When YSc$_2$AlN$_4$ in Pmm2 is calculated with PET-OMat-S (machine-learned potential), the average volume per atom is 11.8 Å^3/atom.